Compound, Space group, Method, Cell volume per atom [A^3/atom]
NiPtCoRu, P4mm, SevenNet-0 (machine-learned potential), 13
CdNiPt₂, C2/m, PET-OMat-S (machine-learned potential), 15